| Compound | Symmetry | System | Functional | Remark | Result |
|---|---|---|---|---|---|
| SnSiTe | No. 129 | +2.4% biaxial strain in the (001) plane | rev-vdW-DF2 | - | D(E) averaged from about 0.2 eV below to about 0.2 eV above E_F 0.465 states/eV per atom; average of the two in-plane principal stresses (tension taken as positive) 2.265 GPa |
| ordered InTe₀.₅S₀.₅ | No. 166 | at 1.5 GPa | DFT-PBEsol | - | D(E) averaged from about 0.2 eV below to about 0.2 eV above E_F 0.452 states/eV per atom; average Fermi velocity 7.783 10⁵ m/s |
| Co₃Ni₄Fe intermetallic | No. 10 | - | optB88-vdW | - | D(E) averaged from about 0.2 eV below to about 0.2 eV above E_F 1.134 states/eV per atom; spin polarization near the Fermi level -71.36 %; largest local magnetic moment (spin contribution) 2.595 μ_B |
| BaNb3O6 | R3m | +1% uniaxial strain along [0001] | DFT-PBEsol | - | D(E) averaged from about 0.2 eV below to about 0.2 eV above E_F 0.367 states/eV per atom; E_strain 1.404 meV atom⁻¹; axial stress under uniaxial loading (tensile positive) 3.477 GPa |
| ScGe₂GaTe₅ | No. 156 | on the lattice of ScGe2SbTe5 | DFT (LDA) | - | D(E) averaged from about 0.2 eV below to about 0.2 eV above E_F 0.376 states/eV per atom |
| Cu3AsSe4 | I-42m | - | DFT (LDA) | - | D(E) averaged from about 0.2 eV below to about 0.2 eV above E_F 0.308 states/eV per atom |
| Heusler TiFe₂Sn | No. 225 | +1% biaxial strain in the (001) plane | DFT-PBEsol | doubtful | D(E) averaged from about 0.2 eV below to about 0.2 eV above E_F 0.151 states/eV per atom |
| SnWS2Te2 | P3m1 | - | rev-vdW-DF2 | - | D(E) averaged from about 0.2 eV below to about 0.2 eV above E_F 0.566 states/eV per atom |
| Ge2V2Te5 | P-3m1 | on the lattice of Ge2Sb2Te5 | DFT (LDA) | doubtful | D(E) averaged from about 0.2 eV below to about 0.2 eV above E_F 0.676 states/eV per atom |
| lithium silver gallium silicide (LiAgGa₂Si₂) | No. 164 | - | DFT-r2SCAN | - | D(E) averaged from about 0.2 eV below to about 0.2 eV above E_F 0.188 states/eV per atom |
| PtTe2 | P-3m1 | - | DFT-PBEsol | - | D(E) averaged from about 0.2 eV below to about 0.2 eV above E_F 0.388 states/eV per atom; average Fermi velocity 5.602 10⁵ m/s |
| CoFe intermetallic | No. 187 | - | DFT-PBEsol | doubtful | D(E) averaged from about 0.2 eV below to about 0.2 eV above E_F 1.739 states/eV per atom; average Fermi velocity 2.544 10⁵ m/s |
| titanium molybdenum sulfide (TiMoS₄) | No. 187 | - | DFT-PBE | doubtful: the average over energy may be far from the value at the Fermi level itself, and can even change the other way | D(E) averaged from about 0.2 eV below to about 0.2 eV above E_F 0.200 states/eV per atom |
| HfGe2 | Cmcm | +1% biaxial strain in the (001) plane | AM05+SOC | - | D(E) averaged from about 0.2 eV below to about 0.2 eV above E_F 0.282 states/eV per atom |
| InCu2 | P6/mmm | - | DFT-PBE | - | D(E) averaged from about 0.2 eV below to about 0.2 eV above E_F 0.253 states/eV per atom; average Fermi velocity 10.35 10⁵ m/s |
| L10 AuCu | P4/mmm | at 6 GPa | DFT-PBEsol | - | D(E) averaged from about 0.2 eV below to about 0.2 eV above E_F 0.290 states/eV per atom; average Fermi velocity 11.63 10⁵ m/s; orientationally averaged unscreened plasma frequency 8.799 eV; ab-plane unscreened plasma frequency 8.832 eV; free-carrier plasma energy in the c direction 8.731 eV; mean ρ_0 × λ over crystal directions 7.741 10⁻¹⁶ Ω m² |